{"formula": "amorphous SiO2 with 4.1 Si-CH3 per nm²", "case": "O atom (in C5H8O2; bonded to C, and to Si of the surface) of reacted acetylacetone (enol) (turned into C6H11O2 (with CH3 from the slab, on Si)), coverage 0.69 per nm²", "xc": "r2SCAN+rVV10", "remark": "one small patch, and a learned potential made the glass; other products may be lower", "bond length O-C [Å]": 1.42, "bond length O-Si (to the surface) [Å]": 1.61, "height above the adsorbate-free surface's top heavy atom [Å]": 0.3}